Calculated properties

At the r2SCAN level, IrTlF6 in R-3m, no. 166 shows a sizes of spin moments (with spin-orbit coupling, Ir) of 0.77 μB.
According to r2SCAN, Zr8FeIr3 in C222 has a sizes of spin moments (with spin-orbit coupling, Fe) of 1.72 μB.